DFT results

lanthanum nickel vanadium oxide (La2NiVO6) (#123) by MS2 (remark: doubtful) -> net spin moment 0.30 μB/atom